Computed values

r2SCAN+rVV10 predicts that the 180-degree domain wall lying in the (100) plane of tetragonal BaTiO3 (at -0.5% biaxial strain across the polar axis) has a mean bond length of Ti (inside a domain) of 2.002 Å, a mean bond length of Ba (inside a domain) of 2.827 Å, a mean bond length of Ti (at the wall) of 2.002 Å, a mean bond length of Ba (at the wall) of 2.827 Å, a mean bond length of Ba (at the moving wall's transition state) of 2.828 Å and a mean bond length of Ti (at the moving wall's transition state) of 1.999 Å.